First-principles data

We ran r2SCAN on the La-Pt-In-Ga compound LaPtInGa2 [P4/nmm, no. 129] and found that its real part of the dielectric function at 633 nm is -3.7 and its imaginary part of the dielectric constant at a wavelength of 633 nm is 27. We ran r2SCAN on the yttrium carbide Y2C [Fd-3m, no. 227] and found that its real part of the dielectric function at 633 nm is 7.5 and its imaginary part of the dielectric constant at a wavelength of 633 nm is 10. We ran r2SCAN on the Zr-Co-Al compound Zr2CoAl3 [R-3m, no. 166] and found that its real part of the dielectric function at 633 nm is 0.92 and its imaginary part of the dielectric constant at a wavelength of 633 nm is 19. We ran r²SCAN+rVV10 on the mercury indium chloride Hg2InCl [Cmcm, no. 63] and found that its real part of the dielectric function at 633 nm is 26 and its imaginary part of the dielectric constant at a wavelength of 633 nm is 20. When B2 YIn [Pm-3m] is calculated with r2SCAN, the real part of the dielectric function at 633 nm is -3.9 and the imaginary part of the dielectric constant at a wavelength of 633 nm is 26. When the lithium rhodium silicide LiRh2Si2 [P4/mbm, no. 127] is calculated with r2SCAN, the real part of the dielectric function at 633 nm is 3.2 and the imaginary part of the dielectric constant at a wavelength of 633 nm is 11. When the strontium nickel copper arsenide Sr2NiCu3As4 [P-4m2, no. 115] is calculated with r2SCAN, the real part of the dielectric function at 633 nm is -1.6 and the imaginary part of the dielectric constant at a wavelength of 633 nm is 4.9. We ran r2SCAN on the Sr-Sn compound SrSn [Cmcm, no. 63] and found that its real part of the dielectric function at 633 nm is 12 and its imaginary part of the dielectric constant at a wavelength of 633 nm is 19. We ran r2SCAN on Sr2Ir3CuSb4 [P-4m2] and found that its real part of the dielectric function at 633 nm is -4.1 and its imaginary part of the dielectric constant at a wavelength of 633 nm is 9.3. We ran r2SCAN on the Sc-Ni-Ir compound Sc4Ni2Ir [R-3m, no. 166] and found that its real part of the dielectric function at 633 nm is -0.50 and its imaginary part of the dielectric constant at a wavelength of 633 nm is 12. We ran r2SCAN on the rhodium zinc tin germanide Rh4Zn2SnGe [P4/mmm, no. 123] and found that its real part of the dielectric function at 633 nm is 1.9 and its imaginary part of the dielectric constant at a wavelength of 633 nm is 15. We ran r2SCAN on the Sc-Cu-Zn compound ScCuZn3 [P21/m, no. 11] and found that its real part of the dielectric function at 633 nm is -6.3 and its imaginary part of the dielectric constant at a wavelength of 633 nm is 18. We ran r2SCAN on the Sc-Pd-Al compound Sc3Pd2Al7 [R-3m, no. 166] and found that its real part of the dielectric function at 633 nm is 2.5 and its imaginary part of the dielectric constant at a wavelength of 633 nm is 20. When Sc2MgTiC [P4/mmm] is calculated with r2SCAN, the real part of the dielectric function at 633 nm is 6.3 and the imaginary part of the dielectric constant at a wavelength of 633 nm is 17. When the Rh-Ir compound Rh5Ir4 [I4/mmm, no. 139] is calculated with r2SCAN, the real part of the dielectric function at 633 nm is -33 and the imaginary part of the dielectric constant at a wavelength of 633 nm is 39. We ran r2SCAN on La2Zn5Pb [Cmcm] and found that its real part of the dielectric function at 633 nm is 0.80 and its imaginary part of the dielectric constant at a wavelength of 633 nm is 24. We ran r2SCAN on Zr6RuAs2 [P-62m] and found that its real part of the dielectric function at 633 nm is -1.9 and its imaginary part of the dielectric constant at a wavelength of 633 nm is 21. When the calcium titanium nitride CaTi2N3 [Immm, no. 71] is calculated with r2SCAN, the real part of the dielectric function at 633 nm is 4.9 and the imaginary part of the dielectric constant at a wavelength of 633 nm is 5.2. We ran r2SCAN on the zirconium cobalt boride ZrCo5B2 [Immm, no. 71] and found that its real part of the dielectric function at 633 nm is -0.05 and its imaginary part of the dielectric constant at a wavelength of 633 nm is 25. When the Sr-Be compound SrBe13 [Fm-3c, no. 226] is calculated with r2SCAN, the real part of the dielectric function at 633 nm is 0.98 and the imaginary part of the dielectric constant at a wavelength of 633 nm is 21. When the barium platinum germanide Ba2Pt8Ge [Amm2, no. 38] is calculated with r2SCAN, the real part of the dielectric function at 633 nm is -3.7 and the imaginary part of the dielectric constant at a wavelength of 633 nm is 23. We ran r2SCAN on the Ag-Zn-Al compound AgZnAl6 [Amm2, no. 38] and found that its real part of the dielectric function at 633 nm is -35 and its imaginary part of the dielectric constant at a wavelength of 633 nm is 28. When the Sc-Ru-Pt compound Sc2RuPt [P4/mmm, no. 123] is calculated with r2SCAN, the real part of the dielectric function at 633 nm is -6.2 and the imaginary part of the dielectric constant at a wavelength of 633 nm is 15. When PdSrGeN [P4/nmm, no. 129] is calculated with r2SCAN, the real part of the dielectric function at 633 nm is 4.6 and the imaginary part of the dielectric constant at a wavelength of 633 nm is 5.2.